Simulation summary

BPSG dielectric containing three boron and two phosphorus atoms per 14 silicon atoms (represented by Si$_{28}$B$_{6}$P$_{4}$O$_{75}$), reaction P=O + H2O → P(OH)-OH of one molecule with one P=O bond, attack on P with 4 O ligands, at one double bond of length 1.45 Å selected for a low TS, its O attached to 1 P by r²SCAN+rVV10 (remark: the glass is a bond-switching model; other bonds change too; the highest of 2 saddles; rough, as the saddle's unstable mode wasn't resolved; a higher saddle may lie on the way) → ZPE of the transition state minus that of the free gas and the empty glass 0.13 eV
bare Cu(111), reaction [C4H9N]H* + RuO4 → [C4H9N]ORuO2(OH)* at a full inhibitor layer of butylamine (bound by BuNH2 → C4H10N* + ½ H2; 6.1 per nm²), 1.48 nm² cell by rev-vdW-DF2//r²SCAN+rVV10 (remark: not checked against measurements; an unconfirmed saddle) → transition-state energy relative to the separated reactants 0.54 eV
gaseous CoF(OH), name: fluoro(hydroxo)cobalt by PBE0-D3(BJ)//ωB97X-D3(BJ) (remark: not checked against measurements) → IP_ad 9.92 eV, electron affinity at the fixed neutral geometry 1.50 eV, electron affinity E(optimized neutral) − E(optimized anion) 1.58 eV, vertical detachment energy (VDE) of the anion 1.72 eV
β-Si3N4(0001) with 6.0 Si-H and 6.0 NH per nm², recoil ejection of H from the surface, T = 0 K, cell area A = 1.50 nm², outward recoil ⊥ surface, outermost H bound to 1 surface Si by r²SCAN (remark: not checked against measurements) → single-point removal energy of neutral H with no geometry optimization 4.08 eV
gaseous CF, name: carbon monofluoride by r²SCAN-D4//ωB97X-D3(BJ) → IP_ad 9.45 eV
amorphous In-Ga-Zn oxide (In:Ga:Zn = 1:1:4), O atom (bonded to 4 Zn; 3.32 Å from the defect) at interstitial H (charge -1; as a hydroxyl; nearest metals Zn at 2.5 Å, Zn at 2.5 Å, Zn at 2.5 Å, Zn at 2.6 Å and Zn at 3.1 Å) by r²SCAN (remark: not checked against measurements; a learned potential made the glass; metals trap two of the electrons, and in HSE06 such forms are almost never as stable as charge +1; without the cell's charged background, about 0.2 eV higher per unit of positive charge; with the core hole its sign may differ) → ΔE$_{B}$(O 1s, initial state) with respect to the pristine-film O average 0.12 eV, initial-state chemical shift of the O 1s XPS binding energy from the same atom's defect-free value 0.12 eV
Sc-doped rocksalt AlN with 66.7% of the cation sites substituted, zero external stress, random alloy modelled by one Sc$_{32}$Al$_{16}$N$_{48}$ SQS by r²SCAN → lattice constant a 4.369 Å
rock-salt TiC, Sn atom occupying a Ti lattice site by RPBE (remark: not checked against measurements) → triply degenerate eigenvalue of the elastic dipole tensor (> 0 for dilatation of the crystal) 10.4 eV
aqueous species Co(C$_{3}$H$_{4}$N$_{2}$)(H$_{2}$O)$_{5}$²⁺, octahedral, quartet, ligand bound by 1 ring N, protonated at ring N; ligand, in any protonation state: pyrazole by B3LYP-D4/C-PCM with 12 explicit outer waters → average Co–N bond distance to the ligand ring 2.097 Å, Co–water bond distance (avg.) 2.154 Å, number of hydrogen bonds donated to outer-sphere water molecules 11, count of accepted hydrogen bonds from outer-sphere water 3
Li2AgAl in F-43m, r2SCAN structure by PBEsol + Boltzmann transport with a constant mean free path (remark: the same calculation in r2SCAN missed its lab check) → n$_{H}$(295 K) from the magnitude of the mean Hall coefficient 10.2 ×10²² cm⁻³, Hall mobility at 295 K divided by the mean free path in nm 0.688 cm²/(V s)
the gas-phase dissociative ionization e⁻ + Cr(CO)3 → Cr(CO)2 + CO⁺ + 2 e⁻ by PBE0-D3(BJ)//ωB97X-D3(BJ) (remark: not checked against measurements; a ground state's spin is unsure) → minimum energy thermochemically required for the reaction at 0 K 15.26 eV
Si$_{3}$Ge in the P-4m2 structure with 0.694% substitution of Si by Bi (2.5×10²⁰ cm⁻³), ordered alloy, periodic array of neutral dopants, site beside 2 Si and 2 Ge, at the undoped r2SCAN lattice, site symmetry mm2, no spin-orbit coupling by TASK on r²SCAN geometries (remark: not checked against measurements; another form is close in energy, and other methods may prefer it) → M$_{rms}$·V$_{cell}$ for dopant scattering of electrons (q = 0.38 Å⁻¹, states 0.18 eV from E$_{c}$) 130 eV Å³
wurtzite Al0.67Sc0.33N with B on 8.33% of the cation sites, (0001) film at 0% biaxial strain, one quasi-random Al28Sc16B4N48 cell, uniform polarization reversal through the layered hexagonal structure by HSE06 on r²SCAN+rVV10 geometries (remark: not checked against measurements) → ferroelectric switching barrier 204.4 meV per formula unit
an adlayer of NH2 on Al/Ir-terminated IrAl(110), 1.02 nm² cell by rev-vdW-DF2 (remark: not checked against measurements; the surface itself rearranges) → mean reaction energy per adsorbate for forming the adlayer from NH$_{3}$(g) and H$_{2}$(g), at 11.7 nm⁻² -0.10 eV, mean reaction energy per adsorbate for forming the adlayer from NH$_{3}$(g) and H$_{2}$(g), at 13.7 nm⁻² 0.05 eV, mean reaction energy per adsorbate for forming the adlayer from NH$_{3}$(g) and H$_{2}$(g), at 15.6 nm⁻² 0.17 eV
amorphous Al$_{2}$O$_{3}$ with 7.2 OH per 100 Å² of surface, reaction O-[C6H15Si]* + MoO2Cl2 → O-MoOCl2(O[C6H15Si])* at a full inhibitor layer of butyl(dimethylamino)dimethylsilane (bound by SiMe2(nBu)(NMe2) + H* → SiC6H15* + C2H7N; 2.7 per nm²), cell footprint 1.11 nm², gas pressure set to 10 Pa by transition-state theory on optB88-vdW//r²SCAN+rVV10 (remark: not checked against measurements; a higher saddle may lie on the way; an unconfirmed saddle; one patch of a glass that a learned potential made; the product can fall back, so it assumes a further step that takes 1 s; the slab has a lower form; with estimated vibrations) → log10(r$_{net}$ / s⁻¹) per site at 250 °C, competing reactions neglected -9.1, log10(r$_{net}$ / s⁻¹) per site at 400 °C, competing reactions neglected -9.3, log10(r$_{net}$ / s⁻¹) per site at 550 °C, competing reactions neglected -10.2
gas-phase dissociation Ir(acac)2 → Ir(acac) + acac, acac: acetylacetonato by ωB97M-V//ωB97X-D3(BJ) (remark: not checked against measurements) → D_0 5.04 eV